According to HSE06 hybrid DFT, titanium cobalt platinum silicide (Ti₄CoPt₃Si₄) [Pm, #6] has a N(E) within ~0.4 eV of E_F of 0.336 states/eV per atom.

When Co2MnGa (Fm-3m) is measured, the ordered moment is 3 μB (L21, for Mn). According to DFT (PBEsol), Heusler Co₂MnGa [Fm-3m, #225] has a N(E) within ~0.4 eV of E_F of 0.703 states/eV per atom, a spin polarisation near the Fermi level of 59.54 % and a largest local spin magnetic moment μ_spin of 2.643 μ_B.

According to DFT (PBEsol), a neutral Rh-on-Ru antisite in RuRh2Al3 [P4/mmm] (24-atom cell) has a N(E) within ~0.4 eV of E_F of 0.246 states/eV per atom.

According to HSE06 hybrid DFT, Li replacing Ag (next to 2 Ag and 10 Pt) in Pt₅Ag₃ intermetallic [Cmmm, #65] (16.7% Li-doped) has a N(E) within ~0.4 eV of E_F of 0.569 states/eV per atom.

At the N12 level, Pd2Pt2Ni4Si3Ge [Pm] shows a N(E) within ~0.4 eV of E_F of 0.212 states/eV per atom.

According to rMS-RPBEl, barium platinum gallium antimonide (Ba₂Pt₄Ga₃Sb) [C222, #21] has a N(E) within ~0.4 eV of E_F of 0.413 states/eV per atom.

At the DFT (PBEsol) level, neodymium palladium antimonide (NdPdSb₂) [P4/nmm, #129] shows a N(E) within ~0.4 eV of E_F of 1.902 states/eV per atom, a spin polarisation near the Fermi level of 67.85 % and a largest local spin magnetic moment μ_spin of 3.265 μ_B.

According to HSE06 hybrid DFT, a neutral As vacancy (4-fold site) in Ba2Ag4SbAs3 [P-4m2] (30-atom cell) (remark: doubtful: the average over energy may be far from the value at the Fermi level itself, and can even change the other way) has a N(E) within ~0.4 eV of E_F of 0.229 states/eV per atom.

According to AM05, Ge substituting for Si in A15 W3Si [Pm-3n] (25% Ge) has a N(E) within ~0.4 eV of E_F of 0.426 states/eV per atom.

At the HSE06 hybrid DFT level, FeOsAl4 [Pmc21] shows a N(E) within ~0.4 eV of E_F of 0.214 states/eV per atom, a spin polarisation near the Fermi level of 22.30 % and a largest local spin magnetic moment μ_spin of 2.505 μ_B.

According to TM, Hf replacing Sc in Sc₂RuBi intermetallic [P4/mmm, #123] (1 of 16 replaced) has a N(E) within ~0.4 eV of E_F of 0.438 states/eV per atom.

According to OFR2, Nb₉Ni₂Pt₁₆ intermetallic [C2/m, #12] (two widely spaced dopants) has a N(E) within ~0.4 eV of E_F of 0.593 states/eV per atom.

At the DFT (PBEsol) level, Sn replacing Ti in corundum-type titanium sesquioxide [R-3c, #167] (1 of 16 replaced) shows a N(E) within ~0.4 eV of E_F of 0.520 states/eV per atom.

According to HISS, Nb₄AlC₂As [P-6m2, #187] has a N(E) within ~0.4 eV of E_F of 0.292 states/eV per atom.

At the DFT (PBEsol) level, a neutral vacant Mn site (next to 4 Nb and 4 Ta) in TaNb₂Mn₃ intermetallic [P4/mmm, #123] (supercell size: 24 atoms) shows a N(E) within ~0.4 eV of E_F of 0.534 states/eV per atom.

According to DFT-LDA, a neutral vacant Zr site in YZrZn₄ intermetallic [F-43m, #216] (supercell size: 24 atoms) has a N(E) within ~0.4 eV of E_F of 0.829 states/eV per atom.

According to r²SCAN+rVV10, palladium nickel boride (PdNi₃B₂) [Fmm2, #42] has a N(E) within ~0.4 eV of E_F of 0.560 states/eV per atom.

According to r2SCAN meta-GGA, Zn replacing Al in TiCu₂Al intermetallic [Fm-3m, #225] (1 of 8 replaced) has a N(E) within ~0.4 eV of E_F of 0.398 states/eV per atom.

At the HSE06 hybrid DFT level, a neutral vacant Si site (8-fold site) in zirconium silicide (Zr₅Si₄) [P6₃/mcm, #193] (supercell size: 36 atoms) shows a N(E) within ~0.4 eV of E_F of 0.408 states/eV per atom.

According to DFT (PBEsol), gamma-VH2 [Fm-3m] has a N(E) within ~0.4 eV of E_F of 0.487 states/eV per atom.

At the WC level, Cu₂HgGeSe₂Te₂ [C2, #5] shows a N(E) within ~0.4 eV of E_F of 0.175 states/eV per atom.

At the r2SCAN meta-GGA level, Mn replacing Ir in CaMg₄Ir intermetallic [Pmma, #51] (1 of 4 replaced) shows a N(E) within ~0.4 eV of E_F of 0.519 states/eV per atom, a spin polarisation near the Fermi level of -5.89 %, a M_tot per cell of 3.532 μ_B and a largest local spin magnetic moment μ_spin of 4.127 μ_B.

According to r²SCAN-L, strontium molybdenum carbide (SrMo₈C₉) [R3m, #160] (two widely spaced dopants) has a N(E) within ~0.4 eV of E_F of 0.488 states/eV per atom.

At the r2SCAN meta-GGA level, neutral Sb on the P site in In₃PSb₂ [P-3m1, #164] (supercell size: 24 atoms) shows a N(E) within ~0.4 eV of E_F of 0.460 states/eV per atom.